r2SCAN+rVV10 gives scandium-doped wurtzite AlN (8.33% of cation sites) ((0001) film, +2% epitaxial strain, one Al44Sc4N48 SQS supercell) a mean Bader charge of Al of 2.50 e, a mean Bader charge of Sc of 1.90 e and a mean Bader charge of N of -2.45 e.
r2SCAN ΔSCF on r2SCAN+rVV10 geometries gives an In atom (in CH4InO; bonded to O and C, and to 2 O of the surface) of the adsorbed product of the step O-InMe2* + H2O → O-InMe(OH)* + CH4 (earlier: InMe3 binds at O-H and loses Me as CH4) on low-cristobalite SiO2 (101) facet terminated by single silanols at 4.9/nm² (adsorbed at a surface density of 0.61 × 10¹⁴ per cm²) (remark: not checked against measurements; the product may have lower forms) a core-level In 3d5/2 binding-energy shift (relative to In bonded to 3 C in gaseous InMe3) of 0.59 eV, an initial-state part of the In 3d5/2 shift (relative to In bonded to 3 C in gaseous InMe3) of 1.01 eV and a final-state (screening) part of the In 3d5/2 shift (relative to In bonded to 3 C in gaseous InMe3) of -0.42 eV.
r2SCAN gives Ta migration by the interstitial mechanism in HfN (space group Fm-3m) (remark: not checked against measurements) a migration barrier (in all three dimensions) of 1.82 eV and a solution energy at the highest saddle (against bulk Ta) of 13.45 eV.
r2SCAN+rVV10 gives a free-standing (011) film of 8 cation layers cut from monoclinic (P21/c) HfO2 (with 2 × (O replaced by 2 F) on each face per 37 Å² cell) (remark: not checked against measurements) a mean bond length of F bound to 1 cation (at the surface) of 1.89 Å, a mean Bader charge of F bound to 1 cation (at the surface) of -0.66 e, a mean bond length of F bound to 2 cations (at the surface) of 2.08 Å, a mean Bader charge of F bound to 2 cations (at the surface) of -0.73 e, a mean bond length of F bound to 3 cations (at the surface) of 2.24 Å and a mean Bader charge of F bound to 3 cations (at the surface) of -0.78 e.
PBEsol ΔSCF on r2SCAN+rVV10 geometries predicts that a surface Ga atom (bonded to 3 O, and to Cl of the adsorbate; 1.2 Å below the adsorbate-free surface's top heavy atom) beside intact adsorbed TaCl5 on bare non-crystalline InGaZnO4 (adsorbed at a surface density of 0.86 × 10¹⁴ per cm²) (remark: its lab check passed, but had no case like this; one small patch, and a learned potential made the glass; partly dissociated, with a bond stretched by over 18%; its calibration, in a metal, may not carry over; a bond of the surface opens) has a core-level Ga 2p3/2 binding energy (from the vacuum level of the adsorbate-free surface, calibrated to one measured line) of 1123.70 eV.
PBE0-D3(BJ) predicts that gaseous [BaF2]2 has a dipole moment of 10.72 D, a HOMO energy of -7.71 eV, a calculated HOMO-LUMO gap of 6.40 eV, a zero-point energy of 15.3 kJ/mol, a standard entropy at 298 K of 415 J/(mol K) and a harmonic wavenumber of the strongest infrared band of 326 cm-1.
transition-state theory on rev-vdW-DF2//r2SCAN+rVV10 gives the reaction C4H10O3P* + H2O → BuPO3H2 + OH* at a full inhibitor layer of butylphosphonic acid (bound by BuPO3H2 → PC4H10O3* + ½ H2; 5.7 per nm²) on clean Ru(0001) (surface cell area 1.57 nm², p = 10 Pa) (remark: r2SCAN+rVV10 missed its lab check on layers' densities and losses; a higher saddle may lie on the way; a lower path may exist) a log10 of the reaction probability per collision (250 °C) of -16.2.
PBE0-D3(BJ)//ωB97X-D3(BJ) predicts that the gas-phase dissociation GeMe3(OSiMe3) → GeMe2(OSiMe3) + CH3 (remark: not checked against measurements) has a bond dissociation energy at 0 K of 3.34 eV.